Computed values

Q: What does r2SCAN+U shifted to the HSE06 gap give for CoLiF₆ in P1̄?
A: The refractive index at 589 nm (at 14° from b) is 2.10, the refractive index at 589 nm (at 14° from c) is 2.13 and the refractive index at 589 nm (at 47° from a) is 2.16.

Task: estimate the DFT-r2SCAN result for InCu₃Pd₄ in P4/mmm.
Answer: states at the Fermi level per eV per atom of its element (Pd 4d) 0.16, states at the Fermi level per eV per atom of its element (Cu 3d) 0.11, states at the Fermi level per eV per atom of its element (In 5s) 0.064 and states at the Fermi level per eV per atom of its element (In 5p) 0.32